[DFT-r2SCAN] cubic AuAl₂ (Fm3̄m), Be diffusion via vacancies, replacing aluminum, with an aluminum-site vacancy as its partner: Bader charge of Be (at the transition state) = 1.20 e, magnetic moment of Be (at the transition state) = 0 μB, relaxation volume (at the transition state) = -7.3 Å³, shortest Be-Au distance (at the transition state) = 2.46 Å, shortest Be-Al distance (at the transition state) = 2.50 Å
[DFT-r2SCAN] hexagonal NbSi₂ (P6₂22), Be hopping between interstitial positions: Bader charge of Be (in the lowest state) = 1.31 e, magnetic moment of Be (in the lowest state) = 0 μB, relaxation volume (in the lowest state) = 9.1 Å³, shortest Be-Si distance (in the lowest state) = 2.05 Å, shortest Be-Nb distance (in the lowest state) = 2.62 Å
[DFT-r2SCAN] Pd2Si (P-62m), Be migration by the vacancy mechanism, on Pd's site, paired with a vacancy of Pd: Bader charge of Be (at the transition state) = 1.53 e, magnetic moment of Be (at the transition state) = 0 μB, relaxation volume (at the transition state) = -2.6 Å³, shortest Be-Pd distance (at the transition state) = 2.29 Å, shortest Be-Si distance (at the transition state) = 2.44 Å
[DFT-r2SCAN] cubic ZrN (Fm3̄m), Be diffusion via vacancies, replacing nitrogen, with a nitrogen-site vacancy as its partner: Bader charge of Be (at the transition state) = 0.35 e, magnetic moment of Be (at the transition state) = 0 μB, relaxation volume (at the transition state) = 9.6 Å³, shortest Be-N distance (at the transition state) = 1.71 Å, shortest Be-Zr distance (at the transition state) = 2.15 Å
[DFT-r2SCAN] hexagonal TaN (P6̄2m), Be hopping between interstitial positions: Bader charge of Be (in the lowest state) = 1.01 e, magnetic moment of Be (in the lowest state) = 0 μB, relaxation volume (in the lowest state) = 8.6 Å³, shortest Be-N distance (in the lowest state) = 1.60 Å
[DFT-r2SCAN] tetragonal Mo₂N (I4₁/amd), Be hopping between interstitial positions: Bader charge of Be (in the lowest state) = 0.95 e, magnetic moment of Be (in the lowest state) = 0 μB, relaxation volume (in the lowest state) = 8.2 Å³, shortest Be-Mo distance (in the lowest state) = 2.18 Å
[DFT-r2SCAN] BeTe (F-43m): Bader charge of Be (on the site beside 4 Te) = 1.53 e, Bader charge of Te (on the site beside 4 Be) = -1.53 e
[DFT-r2SCAN] alpha-BeO, F–vacancy defect pair (F_O–V_O), charge -1, atom: Be with 2 O at 1.80 Å and 4 Be at 2.11 to 2.21 Å, 1.1 Å from the defect (remark: leaves out electrons in basins with no nucleus): Bader charge of Be (ground state) = 1.45 e, change in the Bader charge of Be (from the perfect crystal) = -0.27 e